r²SCAN predicts that As on Hf's site in monoclinic HfO2 (P21/c) (charge +1, atom: Hf with 7 O at 2.03 to 2.28 Å, 3.8 Å from the defect) has a Bader charge of Hf (ground state) of 2.66 e and a change in the Bader charge of Hf (from the perfect crystal) of 0.01 e.